DFT results

Ca2Au3ZnSn4 (P-4m2); r²SCAN; interband contribution to ε2 at 0.5 eV: 63; interband contribution to ε2 at 0.75 eV: 33; interband contribution to ε2 at 1 eV: 20; interband contribution to ε2 at 1.25 eV: 17; interband contribution to ε2 at 1.5 eV: 20; interband contribution to ε2 at 2 eV: 20
CaGeAs (P4/nmm); r²SCAN; interband contribution to ε2 at 0.5 eV: 3.6; interband contribution to ε2 at 0.75 eV: 2.9; interband contribution to ε2 at 1 eV: 2.2; interband contribution to ε2 at 1.25 eV: 2.4; interband contribution to ε2 at 1.5 eV: 4.9; interband contribution to ε2 at 2 eV: 11
YCuGe (P63/mmc); r²SCAN; interband contribution to ε2 at 3 eV: 8.6; interband contribution to ε2 at 5 eV: 9.6
Mg7Ga2 (P-31m); r²SCAN; interband contribution to ε2 at 0.5 eV: 162; interband contribution to ε2 at 0.75 eV: 114; interband contribution to ε2 at 1 eV: 67; interband contribution to ε2 at 1.25 eV: 42; interband contribution to ε2 at 1.5 eV: 31; interband contribution to ε2 at 2 eV: 16
BaMg10Al2 (Fmmm); r²SCAN; interband contribution to ε2 at 0.5 eV: 110; interband contribution to ε2 at 0.75 eV: 86; interband contribution to ε2 at 1 eV: 63; interband contribution to ε2 at 1.25 eV: 53; interband contribution to ε2 at 1.5 eV: 39; interband contribution to ε2 at 2 eV: 19
MgBi2 (Cmcm); r2SCAN+rVV10; interband contribution to ε2 at 3 eV: 14; interband contribution to ε2 at 5 eV: 5.2
La3Pd2Ge3 (Cmcm); r²SCAN; interband contribution to ε2 at 0.5 eV: 26; interband contribution to ε2 at 0.75 eV: 37; interband contribution to ε2 at 1 eV: 26; interband contribution to ε2 at 1.25 eV: 19; interband contribution to ε2 at 1.5 eV: 18; interband contribution to ε2 at 2 eV: 15
Y2Au3Ga4Al (P-4m2); r²SCAN; interband contribution to ε2 at 0.5 eV: 41; interband contribution to ε2 at 0.75 eV: 31; interband contribution to ε2 at 1 eV: 23; interband contribution to ε2 at 1.25 eV: 18; interband contribution to ε2 at 1.5 eV: 19; interband contribution to ε2 at 2 eV: 20
ordered IrGa0.25Al0.75 (P4/mmm); r²SCAN; interband contribution to ε2 at 0.5 eV: 19; interband contribution to ε2 at 0.75 eV: 29; interband contribution to ε2 at 1 eV: 28; interband contribution to ε2 at 1.25 eV: 23; interband contribution to ε2 at 1.5 eV: 20; interband contribution to ε2 at 2 eV: 15
Sc3PtGa2AlGe2 (Amm2); r²SCAN; interband contribution to ε2 at 0.5 eV: 30; interband contribution to ε2 at 0.75 eV: 17; interband contribution to ε2 at 1 eV: 19; interband contribution to ε2 at 1.25 eV: 22; interband contribution to ε2 at 1.5 eV: 20; interband contribution to ε2 at 2 eV: 21
Ca2Ga6Al (P-3m1); r²SCAN; interband contribution to ε2 at 3 eV: 17; interband contribution to ε2 at 5 eV: 4.7
BaCoZnP (P4/nmm); r2SCAN+rVV10; interband contribution to ε2 at 3 eV: 6.0; interband contribution to ε2 at 5 eV: 5.1
La2Pd6BSb (R-3m); r²SCAN; interband contribution to ε2 at 0.5 eV: 56; interband contribution to ε2 at 0.75 eV: 30; interband contribution to ε2 at 1 eV: 29; interband contribution to ε2 at 1.25 eV: 26; interband contribution to ε2 at 1.5 eV: 18; interband contribution to ε2 at 2 eV: 17
La3Cu2Sn4 (C2/m); r²SCAN; interband contribution to ε2 at 0.5 eV: 39; interband contribution to ε2 at 0.75 eV: 30; interband contribution to ε2 at 1 eV: 24; interband contribution to ε2 at 1.25 eV: 23; interband contribution to ε2 at 1.5 eV: 21; interband contribution to ε2 at 2 eV: 21
La2ZrPt4Ge3 (P-4m2); r²SCAN; interband contribution to ε2 at 0.5 eV: 75; interband contribution to ε2 at 0.75 eV: 44; interband contribution to ε2 at 1 eV: 21; interband contribution to ε2 at 1.25 eV: 17; interband contribution to ε2 at 1.5 eV: 16; interband contribution to ε2 at 2 eV: 13
La2Pd3AuSn2 (P3m1); r²SCAN; interband contribution to ε2 at 3 eV: 10; interband contribution to ε2 at 5 eV: 9.1
KAgSbSe3 (P21/m); r2SCAN+rVV10; interband contribution to ε2 at 0.5 eV: 19; interband contribution to ε2 at 0.75 eV: 12; interband contribution to ε2 at 1 eV: 5.5; interband contribution to ε2 at 1.25 eV: 4.1; interband contribution to ε2 at 1.5 eV: 1.9; interband contribution to ε2 at 2 eV: 1.5
HfIrAl2 (Cmcm); r²SCAN; interband contribution to ε2 at 0.5 eV: 30; interband contribution to ε2 at 0.75 eV: 27; interband contribution to ε2 at 1 eV: 29; interband contribution to ε2 at 1.25 eV: 33; interband contribution to ε2 at 1.5 eV: 30; interband contribution to ε2 at 2 eV: 19
LaPt3P (I4mm); r²SCAN; interband contribution to ε2 at 0.5 eV: 36; interband contribution to ε2 at 0.75 eV: 44; interband contribution to ε2 at 1 eV: 38; interband contribution to ε2 at 1.25 eV: 27; interband contribution to ε2 at 1.5 eV: 22; interband contribution to ε2 at 2 eV: 10
Mg8Pd2Pt (C2/m); r²SCAN; interband contribution to ε2 at 0.5 eV: 97; interband contribution to ε2 at 0.75 eV: 57; interband contribution to ε2 at 1 eV: 37; interband contribution to ε2 at 1.25 eV: 21; interband contribution to ε2 at 1.5 eV: 15; interband contribution to ε2 at 2 eV: 10
La2ScCu3Ge4 (P-4m2); r²SCAN; interband contribution to ε2 at 0.5 eV: 33; interband contribution to ε2 at 0.75 eV: 30; interband contribution to ε2 at 1 eV: 20; interband contribution to ε2 at 1.25 eV: 21; interband contribution to ε2 at 1.5 eV: 22; interband contribution to ε2 at 2 eV: 20
RhPdAl2 (P4/mmm); r²SCAN; interband contribution to ε2 at 3 eV: 6.7; interband contribution to ε2 at 5 eV: 5.5
Zr3Ru (P4/mmm); r²SCAN; interband contribution to ε2 at 0.5 eV: 72; interband contribution to ε2 at 0.75 eV: 55; interband contribution to ε2 at 1 eV: 34; interband contribution to ε2 at 1.25 eV: 26; interband contribution to ε2 at 1.5 eV: 23; interband contribution to ε2 at 2 eV: 24
Ba2CrH6 (Fm-3m); r²SCAN; interband contribution to ε2 at 0.5 eV: 5.6; interband contribution to ε2 at 0.75 eV: 7.8; interband contribution to ε2 at 1 eV: 4.5; interband contribution to ε2 at 1.25 eV: 2.1; interband contribution to ε2 at 1.5 eV: 2.9; interband contribution to ε2 at 2 eV: 0.69
Hf2Co2Al (Immm); r²SCAN; interband contribution to ε2 at 0.5 eV: 68; interband contribution to ε2 at 0.75 eV: 41; interband contribution to ε2 at 1 eV: 36; interband contribution to ε2 at 1.25 eV: 27; interband contribution to ε2 at 1.5 eV: 24; interband contribution to ε2 at 2 eV: 24
LaMo2B6 (Immm); r²SCAN; interband contribution to ε2 at 0.5 eV: 51; interband contribution to ε2 at 0.75 eV: 47; interband contribution to ε2 at 1 eV: 41; interband contribution to ε2 at 1.25 eV: 34; interband contribution to ε2 at 1.5 eV: 26; interband contribution to ε2 at 2 eV: 15
TiNb2Si2 (P4/mbm); r²SCAN; interband contribution to ε2 at 3 eV: 17; interband contribution to ε2 at 5 eV: 11
C18H12AuS12 (P-1); r2SCAN+rVV10; interband contribution to ε2 at 3 eV: 5.1; interband contribution to ε2 at 5 eV: 3.6
CaBi3O6 (R-3); r²SCAN; interband contribution to ε2 at 3 eV: 1.1; interband contribution to ε2 at 5 eV: 5.6
Nb8W (I4/mmm); r²SCAN; interband contribution to ε2 at 0.5 eV: 59; interband contribution to ε2 at 0.75 eV: 18; interband contribution to ε2 at 1 eV: 12; interband contribution to ε2 at 1.25 eV: 13; interband contribution to ε2 at 1.5 eV: 16; interband contribution to ε2 at 2 eV: 21
Hf4Ru3Rh (Pmmm); r²SCAN; interband contribution to ε2 at 3 eV: 15; interband contribution to ε2 at 5 eV: 14
Ba4AsOTe (Cmcm); r2SCAN+rVV10; interband contribution to ε2 at 3 eV: 5.6; interband contribution to ε2 at 5 eV: 5.4